Simulation summary

Compound  Space group  Theory  Result
LaZn3In  No. 67  r2SCAN  number of 5d electrons per lanthanum atom in filled states 2.6; occupied La 5d band center relative to the Fermi level -1.79 eV; number of 4f electrons per lanthanum atom in filled states 0.1; occupied La 4f band center relative to the Fermi level -1.38 eV; number of 3d electrons per zinc atom in filled states 10; occupied Zn 3d band center relative to the Fermi level -7.28 eV
HoBi2O4I  No. 123  r2SCAN  number of 5d electrons per holmium atom in filled states 1.1; barycentre of the filled part of the Ho 5d band referenced to the valence band edge Ev -3.41 eV; number of 6s electrons per bismuth atom in filled states 1.7; barycentre of the filled part of the Bi 6s band referenced to the valence band edge Ev -8.69 eV; number of 6p electrons per bismuth atom in filled states 1.5; barycentre of the filled part of the Bi 6p band referenced to the valence band edge Ev -3.78 eV
Hf3Zr3GeSb2  P-62m  r2SCAN  number of 5d electrons per hafnium atom in filled states 3.2; occupied Hf 5d band center relative to the Fermi level -2.11 eV; number of 4d electrons per zirconium atom in filled states 3.2; occupied Zr 4d band center relative to the Fermi level -2.19 eV; number of 4s electrons per germanium atom in filled states 1.3; occupied Ge 4s band center relative to the Fermi level -9.54 eV
Fe2Sn13  P-1  r2SCAN  number of 3d electrons per iron atom in filled states 7.0; occupied Fe 3d band center relative to the Fermi level -2.13 eV; number of 5s electrons per tin atom in filled states 1.5; occupied Sn 5s band center relative to the Fermi level -7.11 eV; number of 5p electrons per tin atom in filled states 2.5; occupied Sn 5p band center relative to the Fermi level -3.05 eV